We ran PET-MAD-S 1.6 (machine-learned potential) on rhombohedral GaInS3 (R32) and found that its G_VRH is 26.38 GPa, its E_Hill is 71.93 GPa, its single-crystal elastic constant C11 is 138.5 GPa, its single-crystal elastic constant C12 is 81.36 GPa, its single-crystal elastic constant C13 is 54.69 GPa and its single-crystal elastic constant C33 is 135.8 GPa.